O at the Σ5 (210)[001] symmetric tilt boundary in body-centred cubic Mo, number of solute atoms per unit GB area = 1.13 nm⁻²
functional: RPBE
remark: the same calculation in r2SCAN missed its lab check
solute segregation energy from its most stable site in bulk Mo to the most favourable segregation site (negative for exothermic segregation): -2.42 eV